DFT results

- hexagonal ZrCu₂Zn₉ in P6/mmm: DFT-r2SCAN Im ε_inter at ħω = 0.5 eV 87, Im ε_inter at ħω = 0.75 eV 48, Im ε_inter at ħω = 1 eV 36, Im ε_inter at ħω = 1.25 eV 37, Im ε_inter at ħω = 1.5 eV 30, Im ε_inter at ħω = 2 eV 37